- Ba$_2$Lu$_2$O$_5$ (space group Ima2): r2SCANh total magnetic moment per atom 0.00 μB per atom
- PtSnSe (space group P2$_1$3): r²SCAN total magnetic moment per atom 0.00 μB per atom
- Nb$_2$O$_5$ (niobium pentoxide) (space group C2), (11-3) facet: r²SCAN surface energy per unit area 0.32 J/m2
- pyrite-type CdS$_2$: phonons at Γ and the response to a field (r2SCAN) AMSET input static dielectric constant ε$_0$ 13.0, effective energy of the polar optical phonons 25 meV
- zinc blende beryllium polonide, (110) facet: r²SCAN surface energy per unit area 0.35 J/m2
- Rb$_2$CdO$_2$ (space group Pbcn), (100) facet: r²SCAN surface energy per unit area 0.35 J/m2
- TiSnSb (space group Fddd): r²SCAN middle principal plasma frequency normalised by the highest 1, integrated solar absorptance A$_{sol}$ of an optically flat surface 43 %, luminous transmittance in daylight (10 nm film) 19 %, −Re(ε)/Im(ε) at a wavelength of 633 nm 0.00, reflectance at 633 nm 53 %, reflectance difference between polarizations at 633 nm 9 points
- CaRhBi$_2$ (space group Cmcm): r2SCAN, from the optical spectrum intraband plasma frequency 3.55 eV
- B2 cobalt aluminide, gap: HSE06, wavelength: 193, period: 100, width: 30, height: 150: Meep, on r2SCAN ER of the wire-grid polarizer (WGP) at 193 nm 29.0 dB, wire-grid transmission for the passed polarisation at 193 nm 28 %
- Y$_3$HfN$_4$ (space group Cmmm): r²SCAN volumetric mass density 7.61 g/cm3, decomposition energy (negative if stable) 10 meV/atom, D(E$_F$) 0.14 per eV per atom
- YBiSn2O7 (space group Imma): r2SCAN+rVV10 volumetric mass density 7.46 g/cm3, decomposition energy (negative if stable) 6 meV/atom, cohesive energy (E$_{coh}$) 5.38 eV atom⁻¹
- LaYAl$_4$ (space group F-43m): PBEsol phonon-limited electrical resistivity at room temperature in the lowest-resistivity direction 65.27 micro-ohm cm, ρ$_{max}$/ρ$_{min}$ over crystal directions 1.00, Ziman resistivity ρ$_e$-ph at T = 77 K 9.62 micro-ohm cm, temperature coefficient of the phonon-limited resistivity at room temperature 0.369 % per K, Drude relaxation time at room temperature 6.0 fs, unscreened plasma energy ħω_p calculated with the PBEsol functional 3.55 eV